First-principles data

B3LYP-D4/C-PCM with no outer waters gives [WO$_{3}$(H$_{2}$SiO$_{4}$)]²⁻ in aqueous solution (distorted trigonal bipyramidal, singlet, ligand bound by 2 O, protonated at O ×2; ligand, in any protonation state: silicate) a minimum bond distance r(W–O_lig) of 2.048 angstrom, a longest bond length from W to the ligand's O of 2.229 Å, a shortest bond length from W to oxo of 1.772 Å and a longest bond length from W to oxo of 1.779 Å.